According to PBEsol on HSE06 geometries, a N vacancy defect paired with substitutional Fe on the Ga site in α-gallium nitride (charge +2, spin 2, about Cs symmetry, nucleus: Ga with 4 N at 1.94 to 1.97 Å, 3.03 Å from the atom with the most spin, mean of 2 alike) (remark: the isotropic part lacks core polarization) has a ⁶⁹Ga isotropic hyperfine coupling of 10.3 MHz and a dipolar hyperfine coupling T(⁶⁹Ga) (A∥ = A<sub>iso</sub> + 2T) of 1.46 MHz.
At the DD-PBE0 on HSE06 geometries level, Zn on Ga's site in β-Ga2O3 (space group C2/m) (charge +1, spin 1, on the Ga site with 4 O at a mean 1.84 Å, about Cs symmetry, nucleus: Ga with 4 O at 1.82 to 1.87 Å, 3.23 Å from the atom with the most spin) (remark: the isotropic part lacks core polarization) shows a ⁶⁹Ga isotropic hyperfine coupling of -29.0 MHz and a dipolar hyperfine coupling T(⁶⁹Ga) (A∥ = A<sub>iso</sub> + 2T) of 0.45 MHz.
At the DD-PBE0 on HSE06 geometries level, Si on Ga's site next to a vacancy of In in InGaZnO4 (space group P2/m) (Ga and Zn ordered in rows, charge -1, spin 1/2, on the In site with 6 O at a mean 2.19 Å, about C1 symmetry, nucleus: Ga with 5 O at 1.87 to 2.15 Å, 4.79 Å from the atom with the most spin) (remark: the isotropic part lacks core polarization) shows a ⁶⁹Ga isotropic hyperfine coupling of -3.57 MHz and a dipolar hyperfine coupling T(⁶⁹Ga) (A∥ = A<sub>iso</sub> + 2T) of 0.23 MHz.
At the DD-PBE0 on HSE06 geometries level, an interstitial H atom paired with an As vacancy defect in ZB gallium arsenide (charge -1, spin 1/2, about C1 symmetry, nucleus: Ga with 4 As at 2.45 to 2.46 Å, 4.14 Å from the atom with the most spin) (remark: this charge is never the stable one; the isotropic part lacks core polarization) shows a ⁶⁹Ga isotropic hyperfine coupling of 114 MHz and a dipolar hyperfine coupling T(⁶⁹Ga) (A∥ = A<sub>iso</sub> + 2T) of 6.73 MHz.
According to r²SCAN on HSE06 geometries, a Ga vacancy defect in zinc blende gallium phosphide (space group No. 216) (charge 0, spin 3/2, about Td symmetry, nucleus: Ga with 4 P at 2.36 Å, 7.16 Å from the atom with the most spin, mean of 4 alike) (remark: the isotropic part lacks core polarization; in a test radical the isotropic part was over 25% off the all-electron value) has a ⁶⁹Ga isotropic hyperfine coupling of -1.09 MHz and a dipolar hyperfine coupling T(⁶⁹Ga) (A∥ = A<sub>iso</sub> + 2T) of 0.03 MHz.